{"formula": "C4H6Cl2CuN2O2", "sg": "Pc", "xc": "r2SCAN+rVV10", "shear modulus of elasticity [GPa]": 9.0, "Young's modulus of elasticity [GPa]": 23.5, "Poisson ratio (ν)": 0.30, "density [g/cc]": 2.30, "incompressibility K [GPa]": 18.1, "universal elastic anisotropy index": 1.1}
{"formula": "ordered CoGa0.5Al0.5", "sg": "Fm-3m", "xc": "DFT (r2SCAN)", "shear modulus of elasticity [GPa]": 118, "Young's modulus of elasticity [GPa]": 289, "Poisson ratio (ν)": 0.23, "density [g/cc]": 7.74, "incompressibility K [GPa]": 178, "universal elastic anisotropy index": 0.31}
{"formula": "Mg8RhSn2", "sg": "Immm", "xc": "DFT (r2SCAN)", "shear modulus of elasticity [GPa]": 21.5, "Young's modulus of elasticity [GPa]": 56.3, "Poisson ratio (ν)": 0.31, "density [g/cc]": 3.80, "incompressibility K [GPa]": 48.2, "universal elastic anisotropy index": 1.3}
{"formula": "VAl2", "sg": "I4_1/amd", "xc": "DFT (r2SCAN)", "shear modulus of elasticity [GPa]": 89.9, "Young's modulus of elasticity [GPa]": 221, "Poisson ratio (ν)": 0.23, "density [g/cc]": 4.04, "incompressibility K [GPa]": 135, "universal elastic anisotropy index": 0.24}
{"formula": "cubic magnesium nitride", "xc": "DFT (r2SCAN)", "shear modulus of elasticity [GPa]": 85.6, "Young's modulus of elasticity [GPa]": 207, "Poisson ratio (ν)": 0.21, "density [g/cc]": 2.74, "incompressibility K [GPa]": 119, "universal elastic anisotropy index": 0.07, "experimental value": "density 2.71 g/cm³ (cubic, 298 K)"}
{"formula": "C8H10ClNO3", "sg": "P-1", "xc": "r2SCAN+rVV10", "shear modulus of elasticity [GPa]": 8.0, "Young's modulus of elasticity [GPa]": 21.3, "Poisson ratio (ν)": 0.32, "density [g/cc]": 1.56, "incompressibility K [GPa]": 15.0, "universal elastic anisotropy index": 13}
{"formula": "ZrAs2O7", "sg": "P21/c", "xc": "DFT (r2SCAN)", "shear modulus of elasticity [GPa]": 25.6, "Young's modulus of elasticity [GPa]": 50.5, "Poisson ratio (ν)": -0.01, "density [g/cc]": 3.67, "incompressibility K [GPa]": 15.2, "universal elastic anisotropy index": 2.2}
{"formula": "Pd5SnAs", "sg": "P4/mmm", "xc": "DFT (r2SCAN)", "shear modulus of elasticity [GPa]": 40.1, "Young's modulus of elasticity [GPa]": 111, "Poisson ratio (ν)": 0.38, "density [g/cc]": 10.6, "incompressibility K [GPa]": 160, "universal elastic anisotropy index": 0.18}
{"formula": "Cu3Ga2Cr12Se24", "sg": "I-4m2", "xc": "DFT (r2SCAN)", "shear modulus of elasticity [GPa]": 29.1, "Young's modulus of elasticity [GPa]": 76.6, "Poisson ratio (ν)": 0.32, "density [g/cc]": 5.55, "incompressibility K [GPa]": 69.6, "universal elastic anisotropy index": 0.04}
{"formula": "La4As2SeS", "sg": "Imma", "xc": "r2SCAN+rVV10", "shear modulus of elasticity [GPa]": 43.4, "Young's modulus of elasticity [GPa]": 109, "Poisson ratio (ν)": 0.26, "density [g/cc]": 6.04, "incompressibility K [GPa]": 75.9, "universal elastic anisotropy index": 1.4}
{"formula": "ScZrRuCu", "sg": "F-43m", "xc": "DFT (r2SCAN)", "shear modulus of elasticity [GPa]": 47.3, "Young's modulus of elasticity [GPa]": 128, "Poisson ratio (ν)": 0.35, "density [g/cc]": 7.35, "incompressibility K [GPa]": 142, "universal elastic anisotropy index": 0.30}
{"formula": "Ni2PdTiO6", "sg": "R3", "xc": "r2SCAN+U", "shear modulus of elasticity [GPa]": 92.0, "Young's modulus of elasticity [GPa]": 241, "Poisson ratio (ν)": 0.31, "density [g/cc]": 6.01, "incompressibility K [GPa]": 210, "universal elastic anisotropy index": 0.18}
{"formula": "BiScRuO6", "sg": "P-31c", "xc": "DFT (r2SCAN)", "shear modulus of elasticity [GPa]": 71.6, "Young's modulus of elasticity [GPa]": 180, "Poisson ratio (ν)": 0.25, "density [g/cc]": 6.64, "incompressibility K [GPa]": 116, "universal elastic anisotropy index": 0.57}
{"formula": "thallium dihydrogen phosphate", "sg": "P2_1/c", "xc": "DFT (r2SCAN)", "shear modulus of elasticity [GPa]": 11.5, "Young's modulus of elasticity [GPa]": 30.4, "Poisson ratio (ν)": 0.32, "density [g/cc]": 4.87, "incompressibility K [GPa]": 27.1, "universal elastic anisotropy index": 0.84, "experimental value": "density 4.73 g/cm³"}
{"formula": "Ti5NbRh2", "sg": "I4/mmm", "xc": "DFT (r2SCAN)", "shear modulus of elasticity [GPa]": 61.5, "Young's modulus of elasticity [GPa]": 164, "Poisson ratio (ν)": 0.33, "density [g/cc]": 7.10, "incompressibility K [GPa]": 161, "universal elastic anisotropy index": 0.15}
{"formula": "BaSr2Zn2", "sg": "C2/c", "xc": "DFT (r2SCAN)", "shear modulus of elasticity [GPa]": 6.5, "Young's modulus of elasticity [GPa]": 17.1, "Poisson ratio (ν)": 0.31, "density [g/cc]": 3.76, "incompressibility K [GPa]": 14.1, "universal elastic anisotropy index": 1.9}
{"formula": "HfPdAgIn", "sg": "F-43m", "xc": "DFT (r2SCAN)", "shear modulus of elasticity [GPa]": 30.5, "Young's modulus of elasticity [GPa]": 85.3, "Poisson ratio (ν)": 0.40, "density [g/cc]": 11.6, "incompressibility K [GPa]": 141, "universal elastic anisotropy index": 12}
{"formula": "Fr2NbOCl5", "sg": "I4mm", "xc": "r2SCAN+rVV10", "shear modulus of elasticity [GPa]": 7.3, "Young's modulus of elasticity [GPa]": 18.9, "Poisson ratio (ν)": 0.29, "density [g/cc]": 4.48, "incompressibility K [GPa]": 14.9, "universal elastic anisotropy index": 0.59}
{"formula": "Y8GaTe4S3", "sg": "R-3m", "xc": "r2SCAN+rVV10", "shear modulus of elasticity [GPa]": 46.5, "Young's modulus of elasticity [GPa]": 116, "Poisson ratio (ν)": 0.24, "density [g/cc]": 5.65, "incompressibility K [GPa]": 75.1, "universal elastic anisotropy index": 1.0}
{"formula": "Ag2PdSnF8", "sg": "P-1", "xc": "DFT (r2SCAN)", "shear modulus of elasticity [GPa]": 8.2, "Young's modulus of elasticity [GPa]": 22.6, "Poisson ratio (ν)": 0.38, "density [g/cc]": 5.40, "incompressibility K [GPa]": 29.1, "universal elastic anisotropy index": 12}
{"formula": "Ca2P2S6", "sg": "R-3", "xc": "r2SCAN+rVV10", "shear modulus of elasticity [GPa]": 14.8, "Young's modulus of elasticity [GPa]": 37.0, "Poisson ratio (ν)": 0.25, "density [g/cc]": 2.35, "incompressibility K [GPa]": 20.4, "universal elastic anisotropy index": 2.7}
{"formula": "Ba2AuO3", "sg": "Cmcm", "xc": "DFT (r2SCAN)", "shear modulus of elasticity [GPa]": 34.9, "Young's modulus of elasticity [GPa]": 91.0, "Poisson ratio (ν)": 0.31, "density [g/cc]": 7.77, "incompressibility K [GPa]": 72.9, "universal elastic anisotropy index": 0.64}
{"formula": "Cu2Au6Sn", "sg": "C2/m", "xc": "DFT (r2SCAN)", "shear modulus of elasticity [GPa]": 15.8, "Young's modulus of elasticity [GPa]": 45.1, "Poisson ratio (ν)": 0.43, "density [g/cc]": 15.5, "incompressibility K [GPa]": 97.2, "universal elastic anisotropy index": 9.1}
{"formula": "Bi2Sb2Te3Se3", "sg": "R3m", "xc": "r2SCAN+rVV10", "shear modulus of elasticity [GPa]": 20.0, "Young's modulus of elasticity [GPa]": 49.6, "Poisson ratio (ν)": 0.24, "density [g/cc]": 6.86, "incompressibility K [GPa]": 29.2, "universal elastic anisotropy index": 1.6}
{"formula": "Ba2YCr3O7", "sg": "Pmmm", "xc": "r2SCAN+U", "shear modulus of elasticity [GPa]": 86.7, "Young's modulus of elasticity [GPa]": 216, "Poisson ratio (ν)": 0.25, "density [g/cc]": 5.99, "incompressibility K [GPa]": 139, "universal elastic anisotropy index": 0.32}
{"formula": "Pt2IrO6", "sg": "C2/m", "xc": "r2SCAN+rVV10", "shear modulus of elasticity [GPa]": 55.2, "Young's modulus of elasticity [GPa]": 139, "Poisson ratio (ν)": 0.26, "density [g/cc]": 10.7, "incompressibility K [GPa]": 55.3, "universal elastic anisotropy index": 7.8}
{"formula": "Mg2ZrN2", "sg": "P-3m1", "xc": "r2SCAN+rVV10", "shear modulus of elasticity [GPa]": 63.0, "Young's modulus of elasticity [GPa]": 161, "Poisson ratio (ν)": 0.28, "density [g/cc]": 4.10, "incompressibility K [GPa]": 118, "universal elastic anisotropy index": 4.5}
{"formula": "Zr4FeCoP2", "sg": "Pm", "xc": "DFT (r2SCAN)", "shear modulus of elasticity [GPa]": 85.0, "Young's modulus of elasticity [GPa]": 214, "Poisson ratio (ν)": 0.26, "density [g/cc]": 6.66, "incompressibility K [GPa]": 150, "universal elastic anisotropy index": 0.24}
{"formula": "VCuZn2", "sg": "P4/mmm", "xc": "DFT (r2SCAN)", "shear modulus of elasticity [GPa]": 59.6, "Young's modulus of elasticity [GPa]": 154, "Poisson ratio (ν)": 0.29, "density [g/cc]": 7.73, "incompressibility K [GPa]": 124, "universal elastic anisotropy index": 2.4}
{"formula": "Fe2Ir3Zn", "sg": "P4/mmm", "xc": "DFT (r2SCAN)", "shear modulus of elasticity [GPa]": 105, "Young's modulus of elasticity [GPa]": 275, "Poisson ratio (ν)": 0.31, "density [g/cc]": 15.4, "incompressibility K [GPa]": 244, "universal elastic anisotropy index": 0.87}
{"formula": "NbPt12Ga3", "sg": "P4/mmm", "xc": "DFT (r2SCAN)", "shear modulus of elasticity [GPa]": 83.5, "Young's modulus of elasticity [GPa]": 224, "Poisson ratio (ν)": 0.34, "density [g/cc]": 18.1, "incompressibility K [GPa]": 241, "universal elastic anisotropy index": 0.14}
{"formula": "strontium iodide", "sg": "Pnma", "xc": "r2SCAN+rVV10", "shear modulus of elasticity [GPa]": 9.4, "Young's modulus of elasticity [GPa]": 24.1, "Poisson ratio (ν)": 0.29, "density [g/cc]": 4.47, "incompressibility K [GPa]": 18.7, "universal elastic anisotropy index": 0.44, "experimental value": "SrI2 (Pbca): density 4.55 g/cm³"}